Within HSE06-D3(BJ)//r2SCAN+rVV10 with a ωB97M-V cluster correction, the etch step (*Ge)(*GeF)2GeF + HF(g) → (*GeF)2GeF2 + *GeH (HF breaking the Ge-Ge back bond) on Ge(110) with a single fluorine atom chemisorbed on each first-layer germanium atom (1.36 nm² slab model) (remark: not checked against measurements) is found to have an initial-state adsorption energy E_ad (negative for binding) of -0.33 eV and an energy of reaction (infinitely separated reactants to product) of 0.10 eV.